amorphous In-Ga-Zn oxide (In:Ga:Zn = 3:1:1), O atom (bonded to 1 In, 1 Ga and 1 Zn; 3.99 Å from the defect) at interstitial H (charge +1; as a hydroxyl; nearest metals In at 2.5 Å, Ga at 2.6 Å, In at 2.7 Å, In at 2.7 Å and In at 2.7 Å) by r2SCAN meta-GGA (remark: such values missed their lab check; a learned potential made the glass) → C_Q(¹⁷O) 5.19 MHz, asymmetry ηQ of the quadrupole coupling tensor 0.35
a-In–Ga–Zn–O with cation ratio In:Ga:Zn = 10:1:1, O atom (bonded to 3 In and 1 Zn; 3.56 Å from the defect) at an O vacancy with one H 2.6 Å away (charge -1; as H on metal; the missing O was bonded to 3 In; the metals nearest to the vacant site are In at 1.9 Å, In at 2.2 Å, In at 2.3 Å, In at 2.9 Å and Zn at 3.2 Å) by LAK on r2SCAN geometries (remark: such values missed their lab check; a learned potential made the glass; it may ionize in a larger cell; metals trap two of the electrons, and in HSE06 such forms are almost never as stable as charge +1) → C_Q(¹⁷O) 3.34 MHz
a-In–Ga–Zn–O with cation ratio In:Ga:Zn = 2:1:3, O atom (bonded to 3 In and 1 Zn at 2.12 to 2.25 Å), defect-free, quenched sample 6 by r2SCAN meta-GGA (remark: such values missed their lab check; a learned potential made the glass) → C_Q(¹⁷O) -2.33 MHz, asymmetry ηQ of the quadrupole coupling tensor 0.48
amorphous In-Zn oxide (In:Zn = 5:1), O atom (bonded to 2 In and 1 Zn; 3.80 Å from the defect) at interstitial H (charge -1; as a hydroxyl; nearest metals Zn at 2.3 Å, Zn at 2.6 Å, In at 2.7 Å, In at 2.7 Å and In at 3.0 Å) by LAK on r2SCAN geometries (remark: such values missed their lab check; a learned potential made the glass; it may ionize in a larger cell; metals trap two of the electrons, and in HSE06 such forms are almost never as stable as charge +1; includes a lasting rearrangement of the glass) → C_Q(¹⁷O) 3.11 MHz